First-principles data

amorphous Ge8Sb5Te87 by r2SCAN+rVV10 (remark: a learned potential made the glass) -> density 5.685 g/cm³, Young's modulus 20.3 GPa, mean coordination 2.52, mean bond length 2.831 Å, formation energy 0.0941 eV/atom
non-crystalline Al18.7Si12.7B6O62.5 by r2SCAN with HSE06's shift (remark: a learned potential made the glass) -> calculated Tauc gap 6.38 eV, refractive index at 633 nm 1.563
amorphous Si86Zr14 oxide by r²SCAN (remark: a learned potential made the glass) -> static dielectric constant 4.84
non-crystalline Ti20.9Hf10.6Pb2.7O65.8 by r²SCAN (remark: a learned potential made the glass) -> static dielectric constant 28.6
non-crystalline Sn27.6In5.2Ga1.7O65.5 by r2SCAN with HSE06's shift (remark: a learned potential made the glass) -> refractive index at 633 nm 2.094
non-crystalline Zn15.4In10.3Sn9.4Mg7.7O57.3 by r2SCAN+rVV10 (remark: a learned potential made the glass) -> density 5.812 g/cm³, Young's modulus 105 GPa, mean coordination of the cations 5.01, mean bond length 2.061 Å, formation energy -1.87 eV/atom
amorphous Al76Si24 oxide by r²SCAN (remark: a learned potential made the glass) -> static dielectric constant 8.12
non-crystalline In22.7Sn10.2Zn6.3O60.8 by r2SCAN+rVV10 (remark: a learned potential made the glass) -> density 6.664 g/cm³, Young's modulus 113 GPa, mean coordination of the cations 5.50, mean bond length 2.112 Å, formation energy -1.75 eV/atom
amorphous Si55H37C8 at 2.089 g/cm³ by r2SCAN+rVV10 (remark: a learned potential made the glass) -> Young's modulus 81.4 GPa, mean coordination 4.00, mean bond length 2.297 Å, formation energy 0.135 eV/atom, pressure 3.9 GPa
non-crystalline GeSiSbSe (atomic ratio Ge:Si:Sb:Se = 37:7:10:46) by r2SCAN+D3 (remark: a learned potential made the glass) -> calculated gap without tail states 1.38 eV
non-crystalline Al14.3Hf12.4Si10.9O51.2N11.2 by r²SCAN (remark: a learned potential made the glass) -> static dielectric constant 11.1
amorphous La83Al17 oxide by r2SCAN+rVV10 (remark: a learned potential made the glass) -> density 5.873 g/cm³, Young's modulus 84.9 GPa, mean coordination of the cations 6.11, mean bond length 2.388 Å, formation energy -3.61 eV/atom
non-crystalline Ta19.5Sr6.6Nb5.3O68.6 by r²SCAN (remark: a learned potential made the glass) -> static dielectric constant 17.2
non-crystalline Ti24.5Ba13.2O62.3 by r2SCAN+rVV10 (remark: a learned potential made the glass) -> density 4.527 g/cm³, Young's modulus 73.9 GPa, mean coordination of the cations 6.26, mean bond length 2.315 Å, formation energy -3.37 eV/atom
non-crystalline Si22.1B13.5O64.4 by r2SCAN+rVV10 (remark: a learned potential made the glass) -> density 2.091 g/cm³, Young's modulus 46.2 GPa, mean coordination of the cations 3.61, mean bond length 1.539 Å, formation energy -2.82 eV/atom
amorphous Si15Se53S32 by r2SCAN+rVV10 (remark: a learned potential made the glass) -> density 3.165 g/cm³, Young's modulus 10.8 GPa, mean coordination 2.30, mean bond length 2.240 Å, formation energy -0.190 eV/atom